First-principles data

Formula, Theory, Remark, Reaction energy (each species adsorbed separately) [eV]
the reaction CH3C* → CH2C* + H* on Ru(10-15), optB88-vdW//rev-vdW-DF2, not checked against measurements, -0.39